Calculated properties

r2SCAN run on Mn5Ga (010) (space group Cmmm) finished: r2SCAN E_ads(H2O, molecular) = -0.55 eV
r2SCAN run on Co6Si2B (space group P-62m), (11-21) surface finished: r2SCAN E_ads(H2O, molecular) = -0.60 eV
r2SCAN run on InGe6Te8 (0001) (space group R-3) finished: r2SCAN E_ads(H2O, molecular) = -0.21 eV
r2SCAN run on SrNi2Si2N (101) (space group I4/mmm) finished: r2SCAN E_ads(H2O, molecular) = -0.95 eV
r2SCAN run on Tb3Co2Ge4 (space group C2/m), (001) surface finished: r2SCAN E_ads(H2O, molecular) = -0.91 eV
r2SCAN run on MgZr2 (0001) (space group R-3m) finished: r2SCAN E_ads(H2O, molecular) = -0.81 eV
r2SCAN run on Zr4PtGa (211) (space group I422) finished: r2SCAN E_ads(H2O, molecular) = -1.06 eV
r2SCAN run on BaSn3 (10-10) (space group P6_3/mmc) finished: r2SCAN E_ads(H2O, molecular) = -0.59 eV
r2SCAN run on UZrC2 (10-14) (space group R-3m) finished: r2SCAN E_ads(H2O, molecular) = -0.72 eV
r2SCAN run on HfNb6Mo2 (310) (space group C2/m) finished: r2SCAN E_ads(H2O, molecular) = -0.82 eV
r2SCAN run on Zr6N5 (131) (space group C2/m) finished: r2SCAN E_ads(H2O, molecular) = -0.75 eV
r2SCAN run on La5Te7 (001) (space group C2/m) finished: r2SCAN E_ads(H2O, molecular) = -1.02 eV
r2SCAN run on Li12Cd6In (0001) (space group R-3) finished: r2SCAN E_ads(H2O, molecular) = -0.81 eV
r2SCAN run on MnNi2 (311) (space group Cmmm) finished: r2SCAN E_ads(H2O, molecular) = -0.55 eV
r2SCAN run on A15 Ti3Ir (111) finished: r2SCAN E_ads(H2O, molecular) = -1.06 eV
r2SCAN run on Sr4CuGa3 (001) (space group Pmm2) finished: r2SCAN E_ads(H2O, molecular) = -0.78 eV